* tetragonal SrTiO3 (I4/mcm), Ru on Ti's site, net spin 1 μB at charge -1 and 0 μB at charge -2: DD-r2SCAN (remark: depends on the cell's size; may include a distortion of the host itself) offset ΔQ of the potential energy curve minima for charge states -1 and -2 1.36 amu^½ Å, maximum displacement of any atom between the q = -1 and q = -2 geometries 0.06 Å
* epi-Si<sub>0.5</sub>Ge<sub>0.5</sub> on (001) Si with no strain relaxation, Ge atom (bonded to 3 Si at 2.37 to 2.41 Å and 1 Ge at 2.44 Å; 3.8 Å from the defect's centre; 4.9 Å into the Si0.5Ge0.5 from the interface) at a Ge vacancy (charge -1; spin moment 1 μB; 2.1 Å into the Si0.5Ge0.5 from the interface) in a stack: HSE06 (remark: one small model of the interface) net charge on Ge from ground-state IAO population analysis -0.08 e
* reaction Mo((CH3)3CN)2(N(CH3)2)2* → Mo((CH3)3CN)2(N(CH3)2)* + N(CH3)2* on Mo(110) precovered with 2.3 (CH3)3CN per nm², cell cross-section 1.75 nm^2: r2SCAN+rVV10//rev-vdW-DF2 (remark: the same calculation in rev-vdW-DF2 missed its lab check on clean surfaces' barriers) activation energy from the adsorbed reactant 0.53 eV, E<sub>TS</sub> relative to the gas-phase reactant -1.80 eV, ΔE<sub>a</sub>,app (covered − clean), with gas-phase reference states 2.74 eV
* α-cristobalite SiO<sub>2</sub>(101) with a single-silanol density of 4.9 nm⁻², band of the Zr-O stretch of OH bonded to Zr (the lower in wavenumber of 2 such; 2 modes per cell) at the reacting site before the step Zr-O-H* + Hf(NMe2)4 → Zr-O-Hf(NMe2)3* + HNMe2 (earlier: ZrCl4 binds at O-H and loses Cl as HCl, then H2O replaces the grafted group's Cl with OH, releasing HCl (three times)), supercell cross-section 1.6 nm²: PBEsol ⟨d⟩ of the stretching bonds 2.032 Å
* O-covered GaAs(110) at a coverage of 4.4 O atoms/nm², starting from the clean surface, removal of one surface atom as AsO(g), 1.35 nm^2 surface supercell: HSE06//r2SCAN+rVV10 (remark: not checked against measurements; a rebuilt layer, which a real surface needn't reach; an upper bound) ΔE<sub>removal</sub> at the most favorable site found, with any ligands drawn from the surface 4.04 eV
* aqueous [Ir(C2H8N2)(H2O)4]³⁺, octahedral, singlet, ligand bound by 2 amine N; ligand, in any protonation state: ethylenediamine: B3LYP-D4/C-PCM with no outer waters O–H bond length of the H with the most positive partial charge 0.975 Å, zero-point energy 583.7 kJ mol⁻¹, CN of Ir 6
* a-InGaZnO (In:Ga:Zn = 1:3:6), O atom (bonded to 1 Ga and 2 Zn; 2.54 Å from the defect) at an O vacancy holding one H (charge +1; as H on metal; the missing O was bonded to 2 Ga and 1 Zn; nearest metals Ga at 1.8 Å, Ga at 1.8 Å, Zn at 2.6 Å, Zn at 3.2 Å and Ga at 3.4 Å): r2SCAN (remark: such values missed their lab check; a learned potential made the glass) oxygen-17 quadrupolar coupling C_Q 4.19 MHz, quadrupolar asymmetry parameter η<sub>Q</sub> 0.69
* monoclinic HfO2 (P21/c), S on O's site next to interstitial H, on the O site with 3 Hf neighbours at a mean 2.08 Å, net spin 0 μB at charge +1 and 1 μB at charge 0: HSE06 (remark: one charge is never the lowest (negative U); such energies were too low in their lab check) Franck-Condon photoionization energy for electron release from charge 0 1.32 eV
* the aqueous cleavage of the Si-Si bond of SiF3-SiH(SiH3)2 (a cluster model of silicon) by water, 3 further explicit waters, in pure water, associative path: LC-ωPBE-D3(BJ)/SMD//B3LYP-D4 (remark: this method missed its lab check) G<sub>rel</sub> of the 3rd intermediate (adduct, T = 25 °C, zero at isolated reactants) 4.6 kJ mol⁻¹, Gibbs energy of the fourth transition state relative to the separated reactants (Si-Si breaks and 2 H transfers, 25 °C) 92.8 kJ/mol, G<sub>rel</sub> of the product complex (25 °C, reference: infinitely separated reactants) -80.4 kJ mol⁻¹
* unsupported w-ZnO(0001) film (P6_3mc, 6 cation layers), 2×2 lateral supercell (A = 36 Å²), Cl⁻ anions added on the positive polar face and H⁺ cations on the negative one, 4 per face: one-shot HSE06 on r2SCAN+rVV10 orbitals and geometries (remark: not checked against measurements; includes the effect of the field from its faces' net charge) slab energy in excess of the bulk crystal and free HCl at 0 K, divided by the total area of both surfaces 0.540 J/m^2, E − E(bulk P63mc wurtzite + free HCl) at 0 K 101.5 meV per cation
* bare Ir(111) surface, band of the bend of IrH bonded to 9 Ir and Si (the higher in wavenumber of 2 such; one mode per cell) at the reacting site before the step SiH2Cl* → SiH2* + Cl* (earlier: SiH2Cl2 dissociates at its bond to Cl), supercell cross-section 1.0 nm²: rev-vdW-DF2 (remark: such values missed their lab check in r2SCAN+rVV10; one H had left the Si atom beforehand, which the equation doesn't show) wave number (harmonic) 409 cm-1
* glassy In<sub>2</sub>O<sub>3</sub>, O atom (of those within 4 Å) whose 1s level changes most at an O vacancy (charge 0): LAK with a full core hole on r2SCAN geometries (remark: such values missed their lab check; a learned potential made the glass; most sites may ionize in a larger cell; some sites aren't minima in HSE06; some sites include a lasting rearrangement of the glass) ΔE<sub>onset</sub> at the O K absorption edge (same atom, with defect minus without), mean over 21 sites -0.31 eV, lowest value over 21 sites of the oxygen K-edge X-ray absorption onset shift, referenced to the same atom without the defect -0.83 eV, O K-edge XANES onset shift vs. the same atom without the defect (max of 21 sites) 0.35 eV, standard deviation (1σ) of the O K-edge absorption onset shift over 21 sites 0.31 eV, shift of the O K-edge absorption onset relative to the same atom without the defect, mean over the 8 sites bonded to 3 In -0.33 eV, shift of the O K-edge absorption onset relative to the same atom without the defect, mean over the 13 sites bonded to 4 In -0.30 eV